Simulation summary

When the etch step (*Si)SiBr3 + Br(g) → *Si• + SiBr4(g) (Br• breaking the last Si-Si back bond) on (111) surface of silicon with one H atop every top-layer Si atom (1.15 nm² surface cell) is calculated with RPBE//r2SCAN+rVV10 (remark: r2SCAN+rVV10 missed its lab check on barriers; a barrierless path may exist; its electronic state is in doubt; semilocal DFT tends to lower or remove radicals' barriers), the activation barrier (from the adsorbed state) is 0.48 eV, the reverse barrier (from the adsorbed products) is 1.59 eV and the overall barrier (largest rise from any state to a later one, desorption included) is 0.48 eV.

We ran r2SCAN+rVV10 on the reaction O-Mg(C5H5)* + H2O + H2O → O-Mg(OH)* + CpH + H2O (co-reactant's ligand exchange; following O-H* + MgCp2 → O-Mg(C5H5)* + CpH; the grafted Mg is bonded to one O and one OH of the surface) on OH-terminated α-cristobalite SiO2(101), 4.9 single SiOH/nm² (1.63 nm² surface cell) (remark: this method missed its lab check on barriers) and found that its activation barrier (from the adsorbed state) is 1.16 eV, its transition-state energy (relative to the separated reactants) is -0.88 eV, its reverse barrier (from the adsorbed products) is 0.82 eV and its overall barrier (largest rise from any state to a later one, desorption included) is 1.96 eV.